Formula & Space group & Case & Theory & Remark & Result \\
\hline
otherwise H-covered Si(110) & - & band of the antisymmetric Si-Cl stretch of Cl bonded to Si (2 modes per cell) at the reacting site after the step SiCl4(g) → SiCl3* + Cl* (at two bonded surface atoms (bare Si and bare Si)), 1.3 nm² cell & PBEsol & not checked against measurements; the product may have lower forms & infrared intensity (per cell, field normal to the surface) 0.0 km/mol \\
amorphous In-Zn-O with In:Zn = 1:2 & - & O atom (neighbours In at 2.06 Å (which has 5 O), In at 2.08 Å (4 O), In at 2.09 Å (5 O)), sample 2, generated by quenching, no defect introduced, smeared by 1 eV, energy axis anchored to the peak position measured for ZnO & r2SCAN with a full core hole & not checked against measurements; a learned potential made the glass & peak cross-section of the O K-edge absorption (1st of 2 peaks) 1.03 Mb; peak cross-section of the O K-edge absorption (2nd of 2 peaks) 0.83 Mb \\
amorphous Ga-Zn-O with Ga:Zn = 1:2 & - & O atom (neighbours Ga at 1.83 Å (which has 5 O), Zn at 1.86 Å (4 O), Zn at 2.01 Å (4 O); 2.68 Å from the defect) at an O vacancy holding one H (charge -1; as H on metal; the missing O was bonded to 4 Zn; nearest metals Zn at 1.7 Å, Zn at 2.0 Å, Zn at 2.3 Å, Zn at 2.7 Å and Zn at 3.3 Å) & r2SCAN & such values missed their lab check; a learned potential made the glass; it may ionize in a larger cell; metals trap two of the electrons, and in HSE06 such forms are almost never as stable as charge +1; includes a lasting rearrangement of the glass & quadrupole coupling C_Q of ¹⁷O -2.81 MHz; field-gradient asymmetry η 0.87 \\
rock-salt PbSe & Fm-3m & K on Pb's site & r2SCAN+rVV10 & - & Bader charge of the K atom (defect charge -1) 0.77 e \\
HfO₂-on-silicon system with (001) substrate orientation & - & O atom (bonded to 2 Hf at 1.90 to 2.03 Å with an angle of 127°; 4.1 Å from the defect's centre; 2.4 Å into the amorphous HfO2 from the interface) at an O vacancy (charge +1; spin moment 1 μB; 3.2 Å into the amorphous HfO2 from the interface) in a stack & PBEsol ΔSCF on HSE06 geometries & atoms' shifts narrowly missed their lab check; one small model of the interface; not converged with the cell's size & initial-state part of the O 1s shift (relative to the mean line inside the amorphous HfO2 without the defect) 0.41 eV \\
Zn-doped GaP (F-43m, 3.9×10²⁰ cm⁻³, 1.56% of Ga sites substituted) & - & neutral dopants arranged periodically, fixed undoped r2SCAN cell, without spin-orbit interaction & LAK on r2SCAN geometries & not checked against measurements & Fermi level below the valence band edge 0.128 eV; Fermi level below the conduction band edge 2.347 eV \\
PtSSe (S-Pt-Se from the bottom) on HfS₂ bilayer as its top layer slides from the AbC AcB into the AbC BaC stacking & - & atomic planes listed from the bottom, A/B/C for anions, layers strained to share one in-plane unit cell & LDA & not checked against measurements; the LDA lacks long-range dispersion & interlayer binding energy (in AbC AcB stacking) 12.09 meV/Å² \\
hydroxyl-covered (0001) face of alpha-Al₂O₃ with 15.3 bridged OH groups/nm² & - & band of the bend of OH bonded to two Al (the 3rd highest in wavenumber of 3 such; 2 modes per cell) at the reacting site after the step Ru(dmbd)(CO)3 → Ru(dmbd)(CO)2* + CO (dmbd = 2,3-dimethylbutadiene), 1.4 nm² per periodic cell & r2SCAN+rVV10 & such values missed their lab check in r2SCAN+rVV10; the product may have lower forms; less sure, as it couples to atoms that were held & harmonic wavenumber (intensity-weighted mean) 778 cm-1 \\
amorphous In-Zn-O with In:Zn = 1:5 & - & Zn atom (bonded to 4 O at 1.92 to 2.10 Å), pristine, quenched model 4 & r2SCAN with semicore states & such values missed their lab check; a learned potential made the glass; the sign means little, as η is near 1 & quadrupole coupling C_Q of ⁶⁷Zn 21.6 MHz \\
amorphous In-Ga-O with In:Ga = 1:5 & - & O atom (bonded to 3 Ga at 1.84 to 2.14 Å), pristine, quenched model 3 & LAK on r2SCAN geometries & such values missed their lab check; a learned potential made the glass; the sign means little, as η is near 1 & quadrupole coupling C_Q of ¹⁷O -3.36 MHz \\
surface reaction AlH(CH₃)₂(ads) → Al(CH₃)₂(ads) + H(ads) on Al/Ni-terminated NiAl(110) initially covered with PF₃ at 3.2 per nm² & - & slab cell with a surface area of 0.94 nm² & optB88-vdW//rev-vdW-DF2 & the same calculation in rev-vdW-DF2 missed its lab check on clean surfaces' barriers & activation barrier from the adsorbed reactant 0.10 eV; reverse activation barrier from the separately adsorbed products 0.18 eV; energy of the transition state relative to the gas-phase reactant -1.52 eV; energy of the transition state less that on the clean surface, both relative to the gas 0.12 eV \\
clean TiN(100) & - & reaction H2S → SH* + H* (dissociative adsorption), in-plane supercell area 1.16 nm² & r2SCAN+rVV10 & its electronic state is in doubt & zero-point correction to the activation barrier (from the adsorbed state) -0.08 eV; zero-point correction to the transition-state energy (relative to the separated reactants) -0.03 eV; zero-point correction to the adsorption energy before reaction 0.06 eV; zero-point correction to the reaction energy (from the separated reactants to the product) 0.10 eV \\
zinc-blende GaAs & - & Ti replacing Ga (TiGa), charge -1, spin 1, about Td symmetry, nucleus: Ti with 4 As at 2.54 Å, part of the defect and with the most spin & PBEsol on HSE06 geometries & not checked against measurements & quadrupole coupling eQVzz/h of ⁴⁷Ti 0.00 MHz \\
bare hexagonal La2O3(0001) & - & O atom (in OH; bonded to H, and to 3 La of the surface; donating an H bond to O) of reacted H2O2 (split into 2 × OH (on La)), coverage 0.83 per nm² & HSE06 ΔSCF on r2SCAN+rVV10 geometries & its lab check passed, but had no case like this; the substrate's O line converged slowly; other products may be lower; a little less sure, as it converged slowly & core-level O 1s binding-energy shift (relative to the substrate's own line) 2.04 eV \\
bare β-Mo2N(001) & - & ordered monolayer of the phosphonic acid C12H27O3P (R-PO(OH)2 → RPO3H* + ½ H2, R = dodecyl), 3.69 molecules per nm², 2 per cell & rev-vdW-DF2 & not checked against measurements; r2SCAN+rVV10's magnetism here may be an artefact; the uncoated surface has a lower, rebuilt form; protons moved, so the layer isn't quite the equation's product & reaction energy per molecule (from the uncoated surface and the gas, negative if favourable) -4.07 eV; reaction energy per area (from the uncoated surface and the gas, negative if favourable) -15.0 eV/nm² \\
rock-salt MgO & - & Zr replacing Mg (ZrMg), charge 0, spin 1, about D4h symmetry, nucleus: O with 6 Mg at 2.09 to 2.11 Å, 4.71 Å from the atom with the most spin, mean of 8 alike & DD-PBE0 on HSE06 geometries & - & isotropic ¹⁷O hyperfine coupling a -0.56 MHz; axial ¹⁷O hyperfine coupling b (A∥ = a + 2b) -0.14 MHz; quadrupole coupling eQVzz/h of ¹⁷O 0.20 MHz; net spin on the atom (in its Voronoi cell) 0.001 electrons \\